Computed values

With HSE06 on r2SCAN+rVV10 geometries, we obtain for (Be, Zr) co-doped layered hexagonal GaN with 25% Be and 25% Zr on the cation sites, layers held flat (0 GPa, Ga24Be12Zr12N48 quasirandom supercell, single configuration) (remark: not checked against measurements) a VBM relative to wurtzite, aligned at the anions of 1.00 eV and a ΔCBM vs. wurtzite, anion alignment of -0.22 eV.

Calculations on the reaction Al(CH2CHCH2)(C2H5)2* → Al(C2H5)2* + CH2CHCH2* on Al-terminated Ni2Al3(10-11) with harmonic transition-state theory on optB88-vdW//rev-vdW-DF2 (remark: the same calculation in rev-vdW-DF2 missed its lab check on barriers) yield a 200 °C forward rate constant, log10(k/s⁻¹) of 12.6, a 300 °C forward rate constant, log10(k/s⁻¹) of 12.7, a 400 °C forward rate constant, log10(k/s⁻¹) of 12.7, a base-10 logarithm of the per-site reverse rate constant in s⁻¹ at 300 °C and unit coverages of 8.8 and a log₁₀ of the surface reaction probability per collision from the gas phase at 300 °C of 0.0.